Formula	Symmetry	Case	Theory	Remark	Result	experiment
PbZrO2Se	P4/mmm	-	DFT-PBEsol	-	lowest optical phonon at the zone centre (negative if imaginary) -193.7 cm⁻¹	-
wurtzite LiF	P6$_3$mc	biaxially strained by +2% in the (0001) plane	PBE0@PBE	-	calculated smallest direct gap 10.51 eV	unstrained LiF (Fm-3m): band gap = 13.6 eV (direct, at zone centre)
cubic Cr$_3$InN$_4$	Pm-3m	-	SevenNet-l3i5 (machine-learned potential)	not the ground state	bulk modulus 206 GPa	-
monoclinic GeSi$_2$O$_6$	C2	-	PBE+D3(BJ)	doubtful: it includes the strain energy of another functional's geometry	energy of formation -2.41 eV/atom	-
monoclinic ZrSi$_2$O$_6$	C2	-	GW (G0W0 from PBE)	-	calculated smallest direct gap 7.804 eV	-
tetragonal HfZr$_2$O$_6$	I4/mmm	at p = 6 GPa	DFT-PBEsol	-	mean electron mass 0.78 m_e	-
orthorhombic EuPdAl$_4$	Pmma	-	PBE+U	-	lattice constant a 7.850 Å; lattice constant b 4.171 Å; lattice constant c 7.169 Å	-
rhombohedral InSc$_4$N$_5$	R-3m	-	DFT-PBE	-	mean electron mass 0.39 m_e	-